r²SCAN gives tetragonal In1 P2 Pt7 (space group I4/mmm) an intraband plasma frequency of 4.21 eV, an rms Fermi velocity ⟨v_F²⟩^(1/2) of 6.70 ×10⁵ m/s, a product of resistivity and mean free path of 21.1 ×10⁻¹⁶ Ω m², a lowest Drude plasma frequency of 4.10 eV, a maximum plasma frequency of 4.26 eV and a resistivity scaling figure of merit ρλ for the best axis of 20.7 ×10⁻¹⁶ Ω m².
r²SCAN gives PdCu2Au2 (space group Cmc21) an intraband plasma frequency of 6.12 eV, an rms Fermi velocity ⟨v_F²⟩^(1/2) of 8.17 ×10⁵ m/s, a product of resistivity and mean free path of 11.2 ×10⁻¹⁶ Ω m², a lowest Drude plasma frequency of 5.87 eV, a maximum plasma frequency of 6.55 eV and a resistivity scaling figure of merit ρλ for the best axis of 10.3 ×10⁻¹⁶ Ω m².
r²SCAN gives full-Heusler Co2HfGa an intraband plasma frequency of 3.90 eV, an rms Fermi velocity ⟨v_F²⟩^(1/2) of 5.82 ×10⁵ m/s and a product of resistivity and mean free path of 19.3 ×10⁻¹⁶ Ω m².
r²SCAN gives Sr2InGe (space group P21/m) an intraband plasma frequency of 2.02 eV, an rms Fermi velocity ⟨v_F²⟩^(1/2) of 3.26 ×10⁵ m/s, a product of resistivity and mean free path of 42.1 ×10⁻¹⁶ Ω m², a lowest Drude plasma frequency of 1.10 eV, a maximum plasma frequency of 2.68 eV and a resistivity scaling figure of merit ρλ for the best axis of 26.3 ×10⁻¹⁶ Ω m².
r²SCAN gives Na2RhO3 (space group C2/m) an intraband plasma frequency of 0.50 eV, an rms Fermi velocity ⟨v_F²⟩^(1/2) of 1.23 ×10⁵ m/s, a product of resistivity and mean free path of 284 ×10⁻¹⁶ Ω m², a lowest Drude plasma frequency of 0.18 eV, a maximum plasma frequency of 0.60 eV and a resistivity scaling figure of merit ρλ for the best axis of 203 ×10⁻¹⁶ Ω m².
r²SCAN predicts that MgV2Pd8 (space group C2/m) has an intraband plasma frequency of 2.20 eV, an rms Fermi velocity ⟨v_F²⟩^(1/2) of 1.91 ×10⁵ m/s, a product of resistivity and mean free path of 21.5 ×10⁻¹⁶ Ω m², a lowest Drude plasma frequency of 2.09 eV, a maximum plasma frequency of 2.33 eV and a resistivity scaling figure of merit ρλ for the best axis of 18.9 ×10⁻¹⁶ Ω m².
r²SCAN predicts that orthorhombic Eu3 O7 Os1 (space group Cmcm) has an intraband plasma frequency of 0.57 eV, an rms Fermi velocity ⟨v_F²⟩^(1/2) of 0.48 ×10⁵ m/s, a product of resistivity and mean free path of 95.5 ×10⁻¹⁶ Ω m², a lowest Drude plasma frequency of 0.22 eV, a maximum plasma frequency of 0.88 eV and a resistivity scaling figure of merit ρλ for the best axis of 46.5 ×10⁻¹⁶ Ω m².
r²SCAN predicts that Sr5Ga6 (space group Cmmm) has an intraband plasma frequency of 2.48 eV, an rms Fermi velocity ⟨v_F²⟩^(1/2) of 3.19 ×10⁵ m/s, a product of resistivity and mean free path of 27.2 ×10⁻¹⁶ Ω m², a lowest Drude plasma frequency of 1.40 eV, a maximum plasma frequency of 3.15 eV and a resistivity scaling figure of merit ρλ for the best axis of 16.7 ×10⁻¹⁶ Ω m².